First-principles data

## Cu3Ni2Y2 (C2/m, monoclinic), (100) slab, 8.8 Å film
HSE06 hybrid DFT results
electron work function: 2.97 eV

## MoCo2, (001) film, about 8 Å thick ({0001} on the underlying hexagonal axes)
GGA-PBEsol results
electron work function: 4.95 eV

## YSiO (R-3m), (11-20) surface, 9.4 Å film
r2SCAN meta-GGA results
electron work function: 3.45 eV

## Sc4RhPd2Ga (R-3m), (10-10) surface, 5.3 Å film
HSE06 hybrid DFT results
electron work function: 3.32 eV

## AlCu (P21/m, monoclinic), (010) slab, 6.0 Å film
vdW-DF-C09 results
electron work function: 4.59 eV

## CaCu4Ni2 (I4/mmm, tetragonal), (101) slab, 11.3 Å film
DFT-LDA results
electron work function: 4.85 eV

## Fe4Ni, (10-11) slab, about 8 Å thick ({733} on the underlying cubic axes), with Mn for the outermost Fe
GAM results
electron work function: 3.92 eV

## C2GaMgV4 (P-6m2, hexagonal), (11-20) slab, 4.4 Å film
r2SCAN+D3(BJ)-ATM results
electron work function: 3.89 eV